Calculated properties

formula	space group	case	theory	Bader charge of the Na atom (defect charge +1) [e]
Al₃InP₄	P4̄3m, No. 215	sodium interstitial defect (Naᵢ), alloy with ordered site occupancies	r²SCAN	0.78